Simulation summary

PBEsol predicts that monoclinic HfO2 in P21/c (+1.2% biaxial strain in the (001) plane) has an effective mass of electrons of 1.31 m_e. PBE predicts that breithauptite (nickel antimonide) in P6_3/mmc, hexagonal (remark: without LO-TO splitting) has a highest-frequency Γ mode without LO–TO splitting of 246 1/cm. PBEsol gives C15 HfZn2 (remark: without LO-TO splitting) a highest-frequency Γ mode without LO–TO splitting of 287 1/cm. rVV10 predicts that MoAsF in R3m, rhombohedral has a calculated lowest direct bandgap of 1.287 eV.